Y$_4$GaS$_3$ (space group I4/mmm) / r2SCAN meta-GGA / surface energy γ of the lowest-energy face in its most stable termination: 0.76 J m-2 / work function of the most stable termination of the lowest-energy surface: 3.04 eV
LiInW$_2$O$_8$ (space group C2/c) / r2SCAN meta-GGA / total (electronic + ionic) dielectric constant ε$_0$ for screening of a point charge: 14.6
SrTiO$_3$ (space group R-3c) / r2SCAN meta-GGA / ρ$_{calc}$: 5.11 g/cc / cohesive energy: 6.45 eV/atom; vs experimental value: SrTiO3 (cubic perovskite, Pm-3m): density 5.116 g/cm³ (X-ray density)
MoS2, doped with 10^19.8 cm⁻³ Nb, grown at 1100 °C with anion share 0.76 / HSE06 with charged-cell correction / acceptor ionization energy: 0.167 eV